| compound | space group | case | theory | result |
|---|---|---|---|---|
| monoclinic CsI₆Ta | C2/c | (3 1 2) surface | r2SCAN+rVV10 | surface energy 0.2 J/m2 |
| MgZn2As2 | P-3m1 | - | HSE06 | theoretical least direct gap 1.60 eV |
| TiMo2C2 | R-3m | - | r2SCAN | volume 11 Å³/atom |
| Zr8Re | C2/m | (311) surface | r2SCAN | work function 4.0 eV |
| LiPd2Al4 | R3m | - | r2SCAN | theoretical band gap 0.0 eV |
| rhombohedral In₂MgO₄ | R3m | - | r2SCAN | energy of formation -2.1 eV/atom |
| hexagonal BiTe₂Zr₃ | P6̄2m | - | r2SCAN+rVV10 | energy of formation -0.8 eV/atom |
| In4O6F | P-43m | - | r2SCAN+rVV10 | volume 12 Å³/atom |
| Li3Mn3Sb2 | Cm | - | r2SCAN | largest atomic moment 3.85 μB; magnetisation 0.00 T; size of the spin polarisation at Fermi level 0.00 %; lead of parallel spins over the best other order -82 meV per magnetic atom |
| YIrH6 | R-3m | - | r2SCAN | bulk modulus 83 GPa |
| trigonal B₃BeCMg₂N | P3m1 | - | r2SCAN | net moment 0.0 μB/atom |
| chalcopyrite ZnSnN2 | I-42d | - | HSE06 with spin-orbit coupling where it matters, at 300 K | density-of-states mass of the electrons in HSE06 0.11 mₑ |